## LuB2C2 (space group #127), +1.5% [110]/[001] shear strain
DFT (PBEsol) results
computed band gap: 0.00 eV
observed: unstrained LuB2C2 (phase not stated): band gap 0 eV (a metal, no gap)

## MnFe3Co2Pt4 (space group #25)
hybrid DFT (HSE06) results
computed band gap: 0.00 eV